{"compound": "monoclinic iron(III) arsenate (001)", "space_group": "#14", "system": "11.0 Å film", "method": "vdW-DF", "remark": "not the ground state", "conduction band minimum below the vacuum level [eV]": 5.86}
{"compound": "monoclinic SrHOBr (010)", "space_group": "#12", "system": "6.4 Å film", "method": "r²SCAN", "conduction band minimum below the vacuum level [eV]": 1.31}
{"compound": "CuHgInTe3", "space_group": "Cm", "system": "(010) surface, 8.9 Å film", "method": "r²SCAN", "conduction band minimum below the vacuum level [eV]": 3.92}
{"compound": "hexagonal Li2Ba2SbBi (11-20)", "space_group": "#187", "system": "7.4 Å film", "method": "r2SCAN+D4", "conduction band minimum below the vacuum level [eV]": 2.94}
{"compound": "Hf3ZrS2Se6", "system": "neutral Hf vacancy (VHf) (site 3 of 3) in a sheet, 36-atom cell", "method": "HSEsol", "remark": "doubtful", "conduction band minimum below the vacuum level [eV]": 4.80}
{"compound": "monoclinic copper bismuth oxide CuBiO2 (010)", "space_group": "#12", "system": "5.4 Å film", "method": "GGA-PBEsol", "conduction band minimum below the vacuum level [eV]": 3.50}
{"compound": "NaPSe3", "space_group": "C2/m", "system": "(010) surface, 7.7 Å film", "method": "GGA-PBEsol", "conduction band minimum below the vacuum level [eV]": 3.35}
{"compound": "orthorhombic strontium calcium zinc phosphide SrCaZnP2 (100)", "space_group": "#36", "system": "8.2 Å film", "method": "rev-vdW-DF2", "conduction band minimum below the vacuum level [eV]": 3.21}
{"compound": "Rb2YScS4", "space_group": "P-3m1", "system": "(11-20) surface, 5.9 Å film", "method": "BEEF-vdW", "conduction band minimum below the vacuum level [eV]": 2.76}
{"compound": "pyrite-type zinc dioxide (001)", "system": "9.8 Å film", "method": "WC", "conduction band minimum below the vacuum level [eV]": 3.14}
{"compound": "α-tellurium(IV) oxide (101)", "space_group": "#92", "system": "4.1 Å film", "method": "HSE", "conduction band minimum below the vacuum level [eV]": 3.32}
{"compound": "monoclinic BiSb3Se4Te2", "space_group": "#8", "system": "2D sheet, 1 layer", "method": "HSE06@PBE", "conduction band minimum below the vacuum level [eV]": 4.48}
{"compound": "rhombohedral cesium lead arsenide CsPbAs (010)", "space_group": "#160", "system": "19.6 Å film", "method": "HISS", "conduction band minimum below the vacuum level [eV]": 2.24}
{"compound": "orthorhombic potassium lithium tin telluride K2Li2SnTe4 (110)", "space_group": "#42", "system": "17.3 Å film", "method": "GGA-PBEsol", "conduction band minimum below the vacuum level [eV]": 4.25}
{"compound": "monoclinic strontium calcium oxide SrCa4O5 (010)", "space_group": "#12", "system": "3.4 Å film", "method": "r2SCAN+D3(BJ)-ATM", "conduction band minimum below the vacuum level [eV]": 1.09}
{"compound": "cubic lead polonide (PbPo)", "space_group": "#225", "system": "(001)-oriented surface, 13.1 Å film", "method": "LAK", "conduction band minimum below the vacuum level [eV]": 3.48}
{"compound": "GaAl4N5", "space_group": "Immm", "system": "(001) surface, 14.4 Å film", "method": "GGA-PBEsol", "conduction band minimum below the vacuum level [eV]": 3.46}
{"compound": "manganese platinum oxide MnPt3O8", "system": "2D sheet", "method": "r²SCAN", "conduction band minimum below the vacuum level [eV]": 5.81}
{"compound": "orthorhombic Pb5Se4Te (001)", "space_group": "#71", "system": "10.9 Å film", "method": "HSE", "conduction band minimum below the vacuum level [eV]": 4.29}
{"compound": "monoclinic potassium iron silver fluoride KFeAgF6 (100)", "space_group": "#5", "system": "5.9 Å film", "method": "HSE", "conduction band minimum below the vacuum level [eV]": 5.83}
{"compound": "monoclinic zirconium vanadium sulfide ZrVS4 (010)", "space_group": "#7", "system": "6.0 Å film", "method": "HSE", "conduction band minimum below the vacuum level [eV]": 5.15}
{"compound": "elemental silicon (Si)", "system": "(311)-oriented surface, 16.4 Å film, hydrogen-capped", "method": "HISS", "conduction band minimum below the vacuum level [eV]": 3.58}
{"compound": "rhombohedral calcium diiodide (CaI2)", "space_group": "#166", "system": "2D sheet, 4 layers", "method": "HSEsol", "conduction band minimum below the vacuum level [eV]": 2.61}
{"compound": "ZnO", "space_group": "I4cm", "system": "(110) surface, 13.5 Å film", "method": "GGA-PBEsol", "conduction band minimum below the vacuum level [eV]": 4.75, "observed": "ZnO (P63mc): electron affinity = 4.2 eV (approximate value)"}